Formula	System	Functional	Remark	Result
bulk diffusion of S in Rh	-	RPBE	the same calculation in r2SCAN missed its lab check	energy difference between substitutional S and the most stable state of S there 0.00 eV; relative energy of the substitutional S–vacancy pair on Rh sites, referenced to the most stable S state there 1.12 eV; relative energy of the S interstitial or interstitialcy, referenced to the most stable S state there 0.73 eV
ZnO	H–N complex (H_i–N_O), net spin 1 μB at charge +1 and 0 μB at charge 0, in a metastable form at charge 0	HSE06 + one-dimensional multiphonon theory	the carrier changes its orbital on the way; one vibration describes it poorly; other routes probably dominate; such values missed their lab check badly, and real capture can be far faster	direct MPE electron capture cross section at 300 K (initial charge +1) 5e-23 cm²; direct MPE electron capture cross section at 150 K (initial charge +1) 1.9e-23 cm²; direct MPE electron capture cross section at 450 K (initial charge +1) 2.1e-22 cm²; direct multiphonon electron capture coefficient at 300 K for the defect in charge state +1 1.2e-15 cm³/s; thermal activation energy of σn near 300 K, electron capture at q = +1 0.07 eV